{"formula": "RbZnSnCl5", "sg": "C2/c", "xc": "r2SCAN+rVV10", "enthalpy of formation [eV atom⁻¹]": -1.6}
{"formula": "Cs9Fe2Se7", "sg": "#198", "xc": "r2SCAN+rVV10", "magnetic moment per atom [μB/atom]": 0.0}
{"formula": "LiCa4Ag3", "sg": "#25", "xc": "DFT (r2SCAN)", "ε_2^inter(0.5 eV)": 81, "ε_2^inter(0.75 eV)": 43, "ε_2^inter(1 eV)": 23, "ε_2^inter(1.25 eV)": 16, "ε_2^inter(1.5 eV)": 11, "ε_2^inter(2 eV)": 5.4}
{"formula": "ThCo9Si2", "sg": "#141", "xc": "DFT (r2SCAN)", "d ln μ/d ln V of the magnetic moment μ": 1.23, "bulk modulus under hydrostatic loading [GPa]": 159}